First-principles data

the gas-phase reaction Hf(N(CH3)2)4 + cyclo[NHSiH2NHSiH2] → Hf(NHSiH2NHSiH2N(CH3)2)(N(CH3)2)3 (second reactant: a molecular model of a silazane ring of two Si; surface modeled: silicon nitride) was studied in ωB97X-D3(BJ) (remark: the new group bends back onto the metal, which a surface may not allow; the bond is only partly broken in the product), where its Hf–N distance in the product (broken bond) equals 2.54 angstrom, its Hf-N Mayer BO (cleaved bond, product) equals 0.23, its length of the newly formed Hf–N bond in the product equals 2.12 angstrom, its Mayer's bond order for the new hafnium-nitrogen bond in the reaction product equals 0.95, its length of the newly formed Si–N bond in the product equals 1.78 angstrom and its Mayer's bond order for the new silicon-nitrogen bond in the reaction product equals 0.90.

the second transition state in the aqueous cleavage of the Hf-N bond of Hf(OH)3-NH2 (a cluster model of the oxidised surface of a nitride of Hf) by HF2⁻ (3 further explicit waters, etchant at 1 mol/L, a path on which the metal first binds the new group; at this point: Hf-F forms) was studied in B3LYP-D4/C-PCM, where its Hf(central)–N(leaving) bond length equals 2.357 angstrom, its magnitude of the unstable-mode frequency equals 79 cm⁻¹, its internuclear distance of the nascent Hf–F bond equals 3.146 angstrom and its angle between the forming bond and the leaving-group bond equals 85 °.

Within PBE0-D3(BJ), gaseous Hf(NCO)(OMe)3 is found to have a R(Hf-N), central atom-ligand of 2.055 angstrom, a R(Hf-O), central atom-ligand of 1.902 angstrom, an IAO partial charge of the central Hf atom of 1.58 e and a QTAIM atomic charge q(Hf) at the central atom of 2.68 e.

the gas-phase reaction Hf(N(CH3)2)3Cp + SiH3OH → Hf(N(CH3)2)2(OSiH3)Cp + HN(CH3)2 (second reactant: a molecular model of a lone silanol, in its smallest model; surface modeled: silica) was studied in ωB97X-D3(BJ), where its d(Hf-N) for the reacting bond of reactant 1 equals 2.05 angstrom, its Mayer bond order of the reacting Hf-N bond in the first reactant equals 1.04, its Hirshfeld charge of Hf in the first reactant equals 0.63 e, its bond distance d(H–O) (reactant 2, reacting bond) equals 0.96 angstrom and its MBO of the reacting H–O bond in reactant 2 equals 0.94.

the transition state of the gas-phase reaction Hf(N(CH3)2)4 + cyclo[NHSiH2NHSiH2] → Hf(NHSiH2NHSiH2N(CH3)2)(N(CH3)2)3 (singlet path, step 2 of 2; second reactant: a molecular model of a silazane ring of two Si; surface modeled: silicon nitride) was studied in ωB97X-D3(BJ), where its r(Hf–N) of the scissile bond equals 2.29 angstrom, its Mayer bond order for the hafnium–nitrogen bond that undergoes cleavage in the reaction equals 0.48, its r(Si–N) of the scissile bond equals 1.89 angstrom, its Mayer bond order for the silicon–nitrogen bond that undergoes cleavage in the reaction equals 0.73, its r_Hf–N (bond formed during the reaction) equals 2.34 angstrom and its Hf-N MBO (bond formed on reaction) equals 0.42.

gaseous Hf(NMe2)3(OH) (name: tris(dimethylamido)(hydroxo)hafnium) was studied in ωB97X-D3(BJ), where its hafnium–nitrogen distance (centre to ligand) equals 2.040 angstrom, its distance between Hf and O equals 1.957 angstrom, its ∠N–Hf–N equals 107 ° and its nitrogen–hafnium–oxygen angle equals 112 °.

the intermediate in the aqueous cleavage of the Hf-N bond of Hf(NH2)3-NHHf(NH2)3 (a cluster model of a nitrogen-rich nitride of Hf) by HCl (3 further explicit waters, etchant at 1 mol/L, its parts already together, a path on which the metal first binds the new group; at this point: with the bond whole and a new group other than water on the metal) was studied in B3LYP-D4/C-PCM, where its Hf(central)–N(leaving) bond length equals 2.280 angstrom.

Within ωB97X-D3(BJ), gaseous Hf(NEt2)2 (name: bis(diethylamido)hafnium) is found to have a hafnium–nitrogen distance (centre to ligand) of 2.046 angstrom and a ∠N–Hf–N of 128 °.

gaseous Hf(NMe2)(OH)2⁺ (singlet, cation of: (dimethylamido)dihydroxohafnium) was studied in ωB97X-D3(BJ), where its distance between Hf and N equals 1.966 angstrom, its hafnium–oxygen distance (centre to ligand) equals 1.891 angstrom, its nitrogen–hafnium–oxygen angle equals 111 ° and its ∠O–Hf–O equals 123 °.

gaseous Hf(NMe2)(OEt)⁻ (doublet, anion of: (dimethylamido)(ethoxo)hafnium) was studied in ωB97X-D3(BJ) (remark: more diffuse functions might bind the anion more), where its distance between Hf and N equals 2.087 angstrom, its distance between Hf and O equals 1.969 angstrom and its nitrogen–hafnium–oxygen angle equals 139 °.

Within ωB97X-D3(BJ), gaseous Hf(NMe2)2(OMe) (name: bis(dimethylamido)(methoxo)hafnium) is found to have a hafnium–nitrogen distance (centre to ligand) of 2.043 angstrom, a distance between Hf and O of 1.935 angstrom, a ∠N–Hf–N of 123 °, a minimum N-Hf-O angle of 117 ° and a largest N–Hf–O bond angle of 121 °.

the gas-phase reaction Hf(CH3O)(MeCp)2(CH3) + cyclo[NHSiH2NHSiH2] → Hf(cyclo[NSiH2NHSiH2])(CH3O)(MeCp)2 + CH4 (second reactant: a molecular model of a silazane ring of two Si; surface modeled: silicon nitride) was studied in ωB97X-D3(BJ), where its newly formed Hf–N bond distance in product 1 equals 2.07 angstrom, its Mayer bond order (MBO) of the newly formed Hf–N bond in the first product equals 0.91, its net atomic charge of Hf in the first product by Hirshfeld partitioning equals 0.61 e, its new H–C bond length in the second product equals 1.10 angstrom and its Mayer bond order of the new H-C bond in the second product equals 1.00.